Simulation summary

We ran SevenNet-l3i5 (machine-learned potential) on La$_{2}$Fe$_{2}$Al$_{2}$C (space group C2/m) ((001) biaxial strain, ε = +1.6%) and found that its strain energy per atom is 4.561 meV/atom and its mean in-plane stress (negative in compression) is 2.440 GPa. When BeCN$_{2}$ (space group I$\bar{4}$m2) (uniaxial strain ε = -1% along [001]) is calculated with DFT (LDA), the strain energy per atom is 1.297 meV/atom and the stress along the uniaxial loading direction (positive for tension) is -4.237 GPa. When Zr$_{2}$Ge (space group I4/mcm) is calculated with rev-vdW-DF2, the E$_{form}$ is -0.72 eV per atom. When BaCaAuBi (space group F$\bar{4}$3m) is calculated with DFT-PBEsol (remark: doubtful), the ε(0) is 49.3. We ran MS1 on CsYIn$_{2}$Br$_{6}$ (space group R3) and found that its conduction-band effective mass is 1.99 mₑ. We ran BLYP on Cu$_{2}$InScO$_{4}$ (space group P2/m) (remark: doubtful: it includes the strain energy of another functional's geometry) and found that its E$_{form}$ is -1.86 eV per atom. When Ti$_{2}$NbZn$_{3}$ (space group P4/mmm) is calculated with DFT (r2SCAN), the E$_{form}$ is -0.19 eV per atom. We ran DFT-PBEsol on Cs2Ag2SiC3 (space group Pmm2) and found that its E$_{form}$ is 0.59 eV per atom.